DFT results

When bulk GaP (F-43m) in which 3.12% of the phosphorus sites are occupied by silicon (impurity density 7.7×10²⁰ cm⁻³) (regularly spaced neutral dopants, constrained to the pristine r2SCAN cell, no SO coupling) is calculated with r²SCAN (remark: the same calculation in HSE06 missed its lab check), the optical (conductivity) effective mass of holes is 0.459 m0 and the unscreened Drude plasma energy is 1.52 eV.

When 3C-SiC (F-43m) with B on 1.56% of the Si sites (7.6×10²⁰ cm⁻³) (periodic array of neutral dopants, at the undoped r2SCAN lattice, no spin-orbit coupling) is calculated with LAK on r2SCAN geometries (remark: the same calculation in HSE06 missed its lab check), the optical (conductivity) effective mass of holes is 0.719 m0 and the unscreened Drude plasma energy is 1.20 eV.

When 2H-MoSe2 (P63/mmc) with Sb on 1% of the Se sites (3.2×10²⁰ cm⁻³) (bulk layered crystal, periodic array of neutral dopants, at the undoped r2SCAN+rVV10 lattice, no spin-orbit coupling) is calculated with TASK on r2SCAN+rVV10 geometries (remark: the same calculation in HSE06 missed its lab check), the optical (conductivity) effective mass of holes is 0.992 m0 and the unscreened Drude plasma energy is 0.670 eV.